First-principles data

r2SCAN+rVV10 predicts that HgGa2S2 (space group C2/m) has a formation energy per atom of -0.54 eV/atom.
r2SCAN+rVV10 predicts that chromium phosphide (CrP4) (space group P21/c) has a density ρ of 3.65 g/cc, a cohesive energy (E_coh) of 3.88 eV/atom and a DOS(E_F) of 0.499 per eV per atom.
the RPA on formation and cohesion (on r2SCAN's orbitals) predicts that yttrium zirconium phosphide (Y3ZrP4) (space group R-3m) has a cohesive energy E_coh from ACFDT-RPA of 5.77 eV/atom.
r²SCAN gives lead silicide (PbSi6) (space group Cmmm) a net spin moment of 0.00 μ_B/atom.
r²SCAN gives TiNi2Si2Bi (space group Pm) a density ρ of 7.16 g/cc, a formation energy with respect to competing phases of 114 meV atom⁻¹, a cohesive energy (E_coh) of 4.75 eV/atom and a DOS(E_F) of 0.36 per eV per atom.
r2SCAN+rVV10 gives HgGaTeSeBr (space group Cm) a B_0 of 22 GPa.
HSE06, with r2SCAN's spin-orbit correction predicts that Ba2Sr2BiSbTe (space group P212121) (light: sun, lifetime: 1, gap: HSE06, bands: semilocal) has a calculated band gap E_g in the photovoltaic cell of 1.39 eV.
r2SCAN+rVV10 predicts that HfAsTe (space group Immm) has a B_0 of 93 GPa.
DD-r2SCANH with spin-orbit coupling predicts that Lu2B4O9 (space group P-1) has an offset of the lowest direct gap above the band gap computed with DD-r²SCANH of 0.11 eV.
r2SCAN+U predicts that calcium titanium oxide (Ca4TiO5) (space group R-3m) has an energy of the lowest non-ferromagnetic order relative to the ferromagnetic state of -89 meV per magnetic atom.
r2SCAN+rVV10 gives Rb12GaGe4NbS18 (space group Cm) a shear modulus of elasticity of 8 GPa and a Young's modulus of elasticity of 21 GPa.
r2SCAN+U gives hafnium titanium oxide (HfTiO4) (space group P21/c) a V/N of 10.8 A^3/atom.
r2SCAN+U gives lanthanum titanium oxide (LaTi3O6) (space group P212121) a maximum local moment m_max of 0.66 μB, a volume magnetization μ_0M of 0.00 T and an energy of the lowest non-ferromagnetic order relative to the ferromagnetic state of -30 meV per magnetic atom.
r²SCAN gives Sr2SnWO6 (space group P21) a formation energy per atom of -2.56 eV/atom.
r²SCAN predicts that yttrium scandium nitride (YSc5N6) (space group C2/m) has a shear modulus of elasticity of 156 GPa and a Young's modulus of elasticity of 373 GPa.
r²SCAN gives a Sc2BC2F(100) slab (space group Pnma) a surface formation energy of 1.42 J/m².
r²SCAN gives the Y-V-Co compound YV5Co3 (space group Pmm2) a density ρ of 6.77 g/cc, a formation energy with respect to competing phases of 37 meV atom⁻¹, a cohesive energy (E_coh) of 4.74 eV/atom and a DOS(E_F) of 0.58 per eV per atom.
HSE06 predicts that Sr3VO5 (space group I4/mcm) (remark: the magnetic order is undecided) has a maximum local moment m_max of 0.75 μB, a volume magnetization μ_0M of 0.09 T and an energy of the lowest non-ferromagnetic order relative to the ferromagnetic state of 0.0 meV per magnetic atom.
r2SCAN+rVV10 gives AlGeSe (space group P-3m1) a formation energy with respect to competing phases of 11 meV atom⁻¹.
HSE06 gives Pb2ZrTiO6 (space group P4mm) a calculated minimum direct band gap of 3.94 eV.
r2SCAN+U+rVV10 gives LaCu2MnFeTc3O12 (space group P1) a formation energy per atom of -1.88 eV/atom.
r2SCAN+rVV10 predicts that Cs8VAs14O3F (space group P1) has a density ρ of 4.13 g/cc, a formation energy with respect to competing phases of 54 meV atom⁻¹ and a cohesive energy (E_coh) of 3.37 eV/atom.
r2SCAN+rVV10 predicts that Mg3NTe2 (space group Pmm2) has a V/N of 24.3 A^3/atom.
r²SCAN gives chromium gallium carbide (Cr2GaC) (space group P63/mmc) a shear modulus of elasticity of 95 GPa and a Young's modulus of elasticity of 232 GPa.